Q: What does transition-state theory on optB88-vdW//r²SCAN+rVV10 give for the reaction N-H* + Hf(NMe2)4 → N-Hf(NMe2)3* + HNMe2 (Hf(NMe2)4 = tetrakis(dimethylamido)hafnium) at a full inhibitor layer of benzoic acid (bound by PhCOOH + NH2* → C7H5O2* + NH3; 4.3 per nm²), less one molecule per cell, on non-crystalline Si₃N₄ with 4.3 surface NH₂ and 4.3 surface NH per square nanometer (at a gas pressure of 10 Pa, in a 1.16 nm² simulation cell) (remark: not checked against measurements; a higher saddle may lie on the way; its edge-sharing tetrahedra may be unusually reactive; one patch of a glass that a learned potential made; the slab has a lower form; with estimated vibrations)?
A: The lg(r_net / s⁻¹) per site, competing pathways excluded, T = 150 °C is -41.8, the lg(r_net / s⁻¹) per site, competing pathways excluded, T = 250 °C is -35.1 and the lg(r_net / s⁻¹) per site, competing pathways excluded, T = 350 °C is -30.5.

Task: estimate the transition-state theory on rev-vdW-DF2//r²SCAN+rVV10 result for the reaction [C5H7O2]* + Hf(MeCp)2Me2 → Me* + [C5H7O2]Hf(MeCp)2Me* (Hf(MeCp)2Me2 = dimethylbis(methylcyclopentadienyl)hafnium) at a full inhibitor layer of acetylacetone (enol) (bound by Hacac + OH* → C5H7O2* + H2O; 3.3 per nm²), less one molecule per cell, on amorphous HfO₂ surface with an OH density of 6.7 nm⁻² (at a gas pressure of 10 Pa, in a 1.19 nm² simulation cell) (remark: not checked against measurements; an unconfirmed saddle; one patch of a glass that a learned potential made; the product can fall back, so it assumes a further step that takes 1 s; with estimated vibrations).
Answer: lg(r_net / s⁻¹) per site, competing pathways excluded, T = 150 °C -22.4, lg(r_net / s⁻¹) per site, competing pathways excluded, T = 250 °C -21.0 and lg(r_net / s⁻¹) per site, competing pathways excluded, T = 350 °C -20.3

Task: estimate the transition-state theory on r²SCAN+rVV10 result for the reaction Si-H* + Mo(PhEt)2 → Si-Mo(PhEt)(PhEt·H)* (Mo(PhEt)2 = bis(ethylbenzene)molybdenum) on α-cristobalite SiO2(101) with 4.9 Si-H per nm² (1.63 nm² cell, gas at 10 Pa) (remark: this method missed its lab check on sticking probabilities; a lower path may exist; the path runs on past a lower product; the product can fall back, so it assumes a further step that takes 1 s; the saddle may be that of another motion; with estimated vibrations).
Answer: lg(r_net / s⁻¹) per site, competing pathways excluded, T = 150 °C -23.0, lg(r_net / s⁻¹) per site, competing pathways excluded, T = 250 °C -21.2, lg(r_net / s⁻¹) per site, competing pathways excluded, T = 350 °C -19.9 and lg(r_net / s⁻¹) per site, competing pathways excluded, T = 450 °C -19.0

Task: estimate the transition-state theory on optB88-vdW//r²SCAN+rVV10 result for the reaction [CH3S]* + Ru(tmm)(CO)3 → [CH3S]Ru(tmm)(CO)2* + CO (Ru(tmm)(CO)3 = tricarbonyl(trimethylenemethane)ruthenium) at a full inhibitor layer of methanethiol (bound by MeSH → CH3S* + ½ H2; 6.1 per nm²), less one molecule per cell, on bare Cu(111) (1.48 nm² cell, gas at 10 Pa) (remark: not checked against measurements; an unconfirmed saddle; the separated products may be too high; with estimated vibrations).
Answer: lg(r_net / s⁻¹) per site, competing pathways excluded, T = 150 °C -12.2, lg(r_net / s⁻¹) per site, competing pathways excluded, T = 250 °C -10.1 and lg(r_net / s⁻¹) per site, competing pathways excluded, T = 350 °C -8.6

Task: estimate the transition-state theory on r²SCAN+rVV10 result for the reaction Hf(NMe2)4 → Hf(NMe2)3* + NMe2* (Hf(NMe2)4 = tetrakis(dimethylamido)hafnium) at a full inhibitor layer of butanethiol (bound by BuSH → C4H9S* + ½ H2; 5.3 per nm²), less one molecule per cell, on W(110) + (2×1)-O(3-fold hollow) at θ = 1/2 (at a gas pressure of 10 Pa, in a 1.70 nm² simulation cell) (remark: not checked against measurements; from a constrained structure, not a true saddle; the final products' energy is unknown; the reference layer relaxed to a lower form; with estimated vibrations).
Answer: lg(r_net / s⁻¹) per site, competing pathways excluded, T = 150 °C -35.0, lg(r_net / s⁻¹) per site, competing pathways excluded, T = 250 °C -29.7 and lg(r_net / s⁻¹) per site, competing pathways excluded, T = 350 °C -26.0

Task: estimate the transition-state theory on rev-vdW-DF2//r²SCAN+rVV10 result for the reaction Si-H* + Hf(MeCp)2Me(OMe) → Si-OMe* + HfH(MeCp)2Me (Hf(MeCp)2Me(OMe) = methoxo(methyl)bis(methylcyclopentadienyl)hafnium) on Si(100)-(2×1):H with one H per dimer atom (at a gas pressure of 10 Pa, in a 1.18 nm² simulation cell) (remark: this method missed its lab check on sticking probabilities; a higher saddle may lie on the way; an unconfirmed saddle; from a constrained structure, not a true saddle).
Answer: lg(r_net / s⁻¹) per site, competing pathways excluded, T = 150 °C -14.5, lg(r_net / s⁻¹) per site, competing pathways excluded, T = 250 °C -12.4, lg(r_net / s⁻¹) per site, competing pathways excluded, T = 350 °C -11.0 and lg(r_net / s⁻¹) per site, competing pathways excluded, T = 450 °C -9.9

Q: What does transition-state theory on r²SCAN+rVV10 give for the reaction Ru(tmm)(CO)3 → Ru(tmm)(CO)2* + CO (Ru(tmm)(CO)3 = tricarbonyl(trimethylenemethane)ruthenium) at a full inhibitor layer of aniline (bound by aniline + OH* → C6H6N* + H2O; 2.7 per nm²) on a-MoO₃ with 4.1 OH/nm² (Mo native oxide model) (at a gas pressure of 10 Pa, in a 1.46 nm² simulation cell) (remark: not checked against measurements; a structure isn't fully relaxed; from a constrained structure, not a true saddle; one patch of a glass that a learned potential made; with estimated vibrations)?
A: The lg(r_net / s⁻¹) per site, competing pathways excluded, T = 150 °C is -13.2, the lg(r_net / s⁻¹) per site, competing pathways excluded, T = 250 °C is -10.6 and the lg(r_net / s⁻¹) per site, competing pathways excluded, T = 350 °C is -8.8.

Task: estimate the transition-state theory on rev-vdW-DF2//r²SCAN+rVV10 result for the reaction O-H* + Hf(NMe2)4 → O-Hf(NMe2)3* + HNMe2 (Hf(NMe2)4 = tetrakis(dimethylamido)hafnium) at a full inhibitor layer of bis(dimethylamino)dimethylsilane (bound by SiMe2(NMe2)2 + H* → SiC4H12N* + C2H7N; 1.9 per nm²) on disordered RuO₂/Ru(0001) with 3.8 OH nm⁻², a stand-in for ruthenium's native oxide (at a gas pressure of 10 Pa, in a 1.57 nm² simulation cell) (remark: not checked against measurements; from a constrained structure, not a true saddle; its electronic state is in doubt; one patch of a glass that a learned potential made; the top may be a constrained point on the way into the layer; with estimated vibrations).
Answer: lg(r_net / s⁻¹) per site, competing pathways excluded, T = 150 °C -9.5, lg(r_net / s⁻¹) per site, competing pathways excluded, T = 250 °C -8.7 and lg(r_net / s⁻¹) per site, competing pathways excluded, T = 350 °C -8.2

Q: What does transition-state theory on r²SCAN+rVV10 give for the reaction Ru(tmm)(CO)3 → Ru(tmm)(CO)2* + CO* (Ru(tmm)(CO)3 = tricarbonyl(trimethylenemethane)ruthenium) at a full inhibitor layer of 1,2-ethanedithiol (bound by ethanedithiol → C2H5S2* + ½ H2; 3.2 per nm²) on clean Ru(0001) surface (at a gas pressure of 10 Pa, in a 1.57 nm² simulation cell) (remark: not checked against measurements; from a constrained structure, not a true saddle; the inhibitors move aside, over an unknown barrier; the product can fall back, so it assumes a further step that takes 1 s; the top may be a constrained point on the way into the layer; with estimated vibrations)?
A: The lg(r_net / s⁻¹) per site, competing pathways excluded, T = 150 °C is 1.0, the lg(r_net / s⁻¹) per site, competing pathways excluded, T = 250 °C is -1.9 and the lg(r_net / s⁻¹) per site, competing pathways excluded, T = 350 °C is -3.9.

Task: estimate the transition-state theory on rev-vdW-DF2//r²SCAN+rVV10 result for the reaction RuO4 → RuO3* + O* at a full inhibitor layer of 1-hexyne (bound by BuCCH → C6H9* + ½ H2; 5.6 per nm²) on bare TiN(100) (1.78 nm² cell, gas at 10 Pa) (remark: not checked against measurements; a surface atom is drawn up, over an unknown barrier; from a constrained structure, not a true saddle; its electronic state is in doubt; other bonds change too; the adsorbed precursor is ionized, so this holds only at about one per cell; the inhibitors move aside, over an unknown barrier; the top may be a constrained point on the way into the layer; the top of the way in, as none of the reaction's own was located; with estimated vibrations).
Answer: lg(r_net / s⁻¹) per site, competing pathways excluded, T = 150 °C 3.2, lg(r_net / s⁻¹) per site, competing pathways excluded, T = 250 °C 2.7 and lg(r_net / s⁻¹) per site, competing pathways excluded, T = 350 °C 2.4

Q: What does transition-state theory on optB88-vdW//r²SCAN+rVV10 give for the reaction Si3H8 → Si2H5* + SiH3* on adsorbate-free Ge(100) with p(2×2) dimer buckling (at a gas pressure of 10 Pa, in a 1.28 nm² simulation cell) (remark: r2SCAN+rVV10 missed its lab check on sticking probabilities; a lower path may exist; with estimated vibrations)?
A: The lg(r_net / s⁻¹) per site, competing pathways excluded, T = 150 °C is -4.2, the lg(r_net / s⁻¹) per site, competing pathways excluded, T = 250 °C is -3.6, the lg(r_net / s⁻¹) per site, competing pathways excluded, T = 350 °C is -3.1 and the lg(r_net / s⁻¹) per site, competing pathways excluded, T = 450 °C is -2.8.

Task: estimate the transition-state theory on r²SCAN+rVV10 result for the reaction MoCl5 → MoCl4* + Cl* at a full inhibitor layer of trimethoxy(propyl)silane (bound by Si(nPr)(OMe)3 + H* → SiC5H13O2* + CH4O; 1.6 per nm²) on amorphous Ta2O5 with 4.7 OH per nm² (1.27 nm² cell, gas at 10 Pa) (remark: not checked against measurements; from a constrained structure, not a true saddle; in the adsorbed product the ligand only bridges to the surface; no saddle was found; one patch of a glass that a learned potential made; the product can fall back, so it assumes a further step that takes 1 s; the slab has a lower form; with estimated vibrations).
Answer: lg(r_net / s⁻¹) per site, competing pathways excluded, T = 250 °C -3.0, lg(r_net / s⁻¹) per site, competing pathways excluded, T = 400 °C -5.4 and lg(r_net / s⁻¹) per site, competing pathways excluded, T = 550 °C -6.8

Task: estimate the transition-state theory on rev-vdW-DF2//r²SCAN+rVV10 result for the reaction Ru(tmm)(CO)3 → Ru(tmm)(CO)2* + CO* (Ru(tmm)(CO)3 = tricarbonyl(trimethylenemethane)ruthenium) at a full inhibitor layer of butanal (bound by butanal → C4H7O* + ½ H2; 6.1 per nm²) on bare Co(0001) (1.47 nm² cell, gas at 10 Pa) (remark: not checked against measurements; from a constrained structure, not a true saddle; the final products' energy is unknown; the inhibitors move aside, over an unknown barrier; with estimated vibrations).
Answer: lg(r_net / s⁻¹) per site, competing pathways excluded, T = 150 °C -69.5, lg(r_net / s⁻¹) per site, competing pathways excluded, T = 250 °C -56.4 and lg(r_net / s⁻¹) per site, competing pathways excluded, T = 350 °C -47.5

Q: What does transition-state theory on rev-vdW-DF2//r²SCAN+rVV10 give for the reaction Ru(acac)3 → Ru(acac)2* + acac* (Ru(acac)3 = tris(acetylacetonato)ruthenium) on amorphous Al₂O₃ surface with an OH density of 7.2 nm⁻² (at a gas pressure of 10 Pa, in a 2.22 nm² simulation cell) (remark: this method missed its lab check on sticking probabilities; a lower, reacted state exists; one patch of a glass that a learned potential made; the product can fall back, so it assumes a further step that takes 1 s; the slab has a lower form; with estimated vibrations)?
A: The lg(r_net / s⁻¹) per site, competing pathways excluded, T = 150 °C is -15.7, the lg(r_net / s⁻¹) per site, competing pathways excluded, T = 250 °C is -16.2, the lg(r_net / s⁻¹) per site, competing pathways excluded, T = 350 °C is -16.4 and the lg(r_net / s⁻¹) per site, competing pathways excluded, T = 450 °C is -16.6.

Task: estimate the transition-state theory on ωB97M-V//r²SCAN+rVV10 result for the reaction Ru(C6H6)(chd·H)* + H2 → RuH(C6H6)* + chd·H2 on amorphous WO3 with 4.1 OH per nm² (a model of tungsten's native oxide), carrying the product of O-H* + Ru(C6H6)(chd) → O-Ru(C6H6)(chd·H)* (at a gas pressure of 10 Pa, in a 1.46 nm² simulation cell) (remark: not checked against measurements; a lower path may exist; one patch of a glass that a learned potential made; other bonds change too; with estimated vibrations).
Answer: lg(r_net / s⁻¹) per site, competing pathways excluded, T = 150 °C -1.3, lg(r_net / s⁻¹) per site, competing pathways excluded, T = 250 °C -0.3, lg(r_net / s⁻¹) per site, competing pathways excluded, T = 350 °C 0.5 and lg(r_net / s⁻¹) per site, competing pathways excluded, T = 450 °C 1.1

Q: What does transition-state theory on r²SCAN+rVV10 give for the reaction Mo(CO)6 → Mo(CO)5* + CO* at a full inhibitor layer of butanethiol (bound by BuSH → C4H9S* + ½ H2; 5.9 per nm²), less one molecule per cell, on clean Mo(110) surface (at a gas pressure of 10 Pa, in a 1.54 nm² simulation cell) (remark: not checked against measurements; from a constrained structure, not a true saddle; the inhibitors move aside, over an unknown barrier; the top may be a constrained point on the way into the layer; the top of the way in, as none of the reaction's own was located; with estimated vibrations)?
A: The lg(r_net / s⁻¹) per site, competing pathways excluded, T = 150 °C is -16.4, the lg(r_net / s⁻¹) per site, competing pathways excluded, T = 250 °C is -13.4 and the lg(r_net / s⁻¹) per site, competing pathways excluded, T = 350 °C is -11.3.

Task: estimate the transition-state theory on r²SCAN+rVV10 result for the reaction Ru(EtCp)2 → C14H17Ru* + H* (by C-H scission; Ru(EtCp)2 = bis(ethylcyclopentadienyl)ruthenium) at a full inhibitor layer of butanethiol (bound by BuSH → C4H9S* + H*; 2.5 per nm²), less one molecule per cell, on clean TiC (100) facet (at a gas pressure of 10 Pa, in a 1.21 nm² simulation cell) (remark: not checked against measurements; an unconfirmed saddle; the product can fall back, so it assumes a further step that takes 1 s; with estimated vibrations).
Answer: lg(r_net / s⁻¹) per site, competing pathways excluded, T = 150 °C -14.5, lg(r_net / s⁻¹) per site, competing pathways excluded, T = 250 °C -14.4 and lg(r_net / s⁻¹) per site, competing pathways excluded, T = 350 °C -14.3

Task: estimate the transition-state theory on rev-vdW-DF2//r²SCAN+rVV10 result for the reaction Si3H8 → SiH(SiH3)2* + H* on Cl-terminated Si₀.₅Ge₀.₅(100)-(2×1) (one Cl per dimer atom) (at a gas pressure of 10 Pa, in a 1.22 nm² simulation cell) (remark: this method missed its lab check on sticking probabilities; one random arrangement of the alloy; the product can fall back, so it assumes a further step that takes 1 s; with estimated vibrations).
Answer: lg(r_net / s⁻¹) per site, competing pathways excluded, T = 150 °C -17.0, lg(r_net / s⁻¹) per site, competing pathways excluded, T = 250 °C -16.4, lg(r_net / s⁻¹) per site, competing pathways excluded, T = 350 °C -16.0 and lg(r_net / s⁻¹) per site, competing pathways excluded, T = 450 °C -15.8